DFT results

CrMoO6Sr2 (C2/m) / r²SCAN+U / nearest neighbours (Mo–O) 1.90 Å / nearest neighbours (Cr–O) 1.96 Å / nearest neighbours (Sr–O) 2.62 Å
fergusonite dysprosium niobate / DFT (r2SCAN) / nearest neighbours (Nb–O) 1.85 Å / nearest neighbours (Dy–O) 2.31 Å
orthorhombic copper(II) sulfide / DFT (r2SCAN) / nearest neighbours (S–S) 2.10 Å / nearest neighbours (Cu–S) 2.17 Å
GaO (Immm) / DFT (r2SCAN) / nearest neighbours (Ga–O) 1.95 Å
CaS4Sr3 (P4/mmm) / r²SCAN+rVV10 / nearest neighbours (Ca–S) 2.89 Å / nearest neighbours (Sr–S) 2.92 Å
F6LiPt (R-3) / DFT (r2SCAN) / nearest neighbours (Pt–F) 1.90 Å / nearest neighbours (Li–F) 2.00 Å
As2Ba2Mn (Ibam) / r²SCAN+rVV10 / nearest neighbours (Mn–As) 2.59 Å / nearest neighbours (Ba–Mn) 3.34 Å
TlAlMo2O8 (P-3m1) / DFT (r2SCAN) / nearest neighbours (Mo–O) 1.72 Å / nearest neighbours (Al–O) 1.89 Å / nearest neighbours (Tl–O) 2.99 Å